Q: What does HSE06 give for YRuGa in P-62m?
A: The density of states within about 0.2 eV of the Fermi energy is 0.491 states/eV per atom.

Q: What does LDA give for BaNiPF in P4/nmm (+0.8% biaxial strain in the (001) plane)?
A: The density of states within about 0.2 eV of the Fermi energy is 0.414 states/eV per atom.

Task: estimate the r²SCAN+SOC result for VTe2 in P-3m1 (remark: doubtful: the cells may be in different spin or electronic states, so their differences needn't come from the stated change).
Answer: density of states within about 0.2 eV of the Fermi energy 0.750 states/eV per atom and maximum local spin moment 1.665 Bohr magnetons

Task: estimate the LDA result for PtCu in Cmcm.
Answer: density of states within about 0.2 eV of the Fermi energy 0.846 states/eV per atom and mean magnitude of the group velocity on the Fermi surface 3.346 10⁵ m/s

Task: estimate the PBEsol result for Ga2Hf6C in P4/mmm, no. 123 (lattice fixed to that of Ti6Ga2C).
Answer: density of states within about 0.2 eV of the Fermi energy 0.590 states/eV per atom

Q: What does GAM give for GaHf2N in P63/mmc, no. 194 (under uniaxial strain of +1.5% in the [1-100] direction) (remark: doubtful)?
A: The density of states within about 0.2 eV of the Fermi energy is 0.327 states/eV per atom.

Q: What does optB88-vdW give for YNi4Sn in Cmmm?
A: The density of states within about 0.2 eV of the Fermi energy is 0.764 states/eV per atom.

Q: What does AM05 give for Cu4Ni in I4/m, no. 87 (under biaxial strain of -2.4% in the (001) plane)?
A: The density of states within about 0.2 eV of the Fermi energy is 0.414 states/eV per atom, the strain energy is 7.625 meV per atom and the average of the two in-plane principal stresses (tension taken as positive) is -5.123 GPa.

Task: estimate the HSE06 result for gray tin (Sn) (0.5 GPa).
Answer: density of states within about 0.2 eV of the Fermi energy 0.009 states/eV per atom

Task: estimate the LDA result for Zn3V in Pm-3m, no. 221.
Answer: density of states within about 0.2 eV of the Fermi energy 0.459 states/eV per atom, mean magnitude of the group velocity on the Fermi surface 3.815 10⁵ m/s, G_VRH 80.49 GPa, Young's modulus E in the Hill approximation 204.8 GPa, C11 221.9 GPa and C12 113.8 GPa

Q: What does LDA give for IrSrO3 in Imma, no. 74?
A: The density of states within about 0.2 eV of the Fermi energy is 0.730 states/eV per atom.

Q: What does r²SCAN give for ZrTiCu in P4/nmm?
A: The density of states within about 0.2 eV of the Fermi energy is 0.622 states/eV per atom, the ħω_p (directional average) is 3.529 eV, the Drude ħω_p (ab-plane component) is 3.840 eV, the intraband plasma frequency ωp (E ∥ c) is 2.806 eV, the (ρλ)_avg over directions is 15.17 10⁻¹⁶ Ω m² and the basal-plane resistivity scaling figure of merit (ρ0λ) is 12.89 10⁻¹⁶ Ω m².

Task: estimate the optB88-vdW result for RhNiRu in I4mm, no. 107.
Answer: density of states within about 0.2 eV of the Fermi energy 1.423 states/eV per atom and mean magnitude of the group velocity on the Fermi surface 3.327 10⁵ m/s

Q: What does r²SCAN give for Ti3S2Te4 in P3m1, no. 156 (4 GPa) (remark: doubtful: the average over energy may be far from the value at the Fermi level itself, and can even change the other way)?
A: The density of states within about 0.2 eV of the Fermi energy is 0.389 states/eV per atom.

Q: What does r²SCAN give for AgPdY2 in P4/mmm, no. 123 (under biaxial strain of -2% in the (110) plane) (remark: doubtful)?
A: The density of states within about 0.2 eV of the Fermi energy is 0.717 states/eV per atom and the mean magnitude of the group velocity on the Fermi surface is 5.196 10⁵ m/s.

Task: estimate the r²SCAN result for RhAl2 in Pmmm, no. 47.
Answer: density of states within about 0.2 eV of the Fermi energy 0.276 states/eV per atom, ħω_p (directional average) 5.027 eV and (ρλ)_avg over directions 13.98 10⁻¹⁶ Ω m²

Q: What does optPBE-vdW give for Al2Zn4In in C2/m, no. 12?
A: The density of states within about 0.2 eV of the Fermi energy is 0.330 states/eV per atom.

Q: What does HSE06 give for SnPt2Au in P4/mmm, no. 123?
A: The density of states within about 0.2 eV of the Fermi energy is 0.377 states/eV per atom, the mean magnitude of the group velocity on the Fermi surface is 7.082 10⁵ m/s, the G_VRH is 30.93 GPa, the Young's modulus E in the Hill approximation is 88.00 GPa, the C11 is 220.1 GPa and the C12 is 179.5 GPa.

Task: estimate the HSE06 result for Zr3CN2 in Cm, no. 8.
Answer: density of states within about 0.2 eV of the Fermi energy 0.333 states/eV per atom

Task: estimate the LDA result for ordered TiS0.5Se1.5 in Pm, no. 6 (under uniaxial strain of -3% in the [100] direction).
Answer: density of states within about 0.2 eV of the Fermi energy 0.305 states/eV per atom

Task: estimate the LDA result for A15 SnNb3 in Pm-3n, no. 223 (+1.6% [001] uniaxial strain, lateral dimensions fixed).
Answer: density of states within about 0.2 eV of the Fermi energy 1.409 states/eV per atom

Task: estimate the PBEsol result for Ga6HfY in P4/mmm, no. 123 (remark: doubtful).
Answer: density of states within about 0.2 eV of the Fermi energy 0.270 states/eV per atom

Task: estimate the r²SCAN result for YZn3 in Pm-3m.
Answer: density of states within about 0.2 eV of the Fermi energy 0.739 states/eV per atom, mean magnitude of the group velocity on the Fermi surface 5.376 10⁵ m/s, ħω_p (directional average) 6.447 eV and (ρλ)_avg over directions 8.052 10⁻¹⁶ Ω m²

Task: estimate the r²SCAN+SOC result for Zn4WTi in P4/mmm, no. 123.
Answer: density of states within about 0.2 eV of the Fermi energy 0.348 states/eV per atom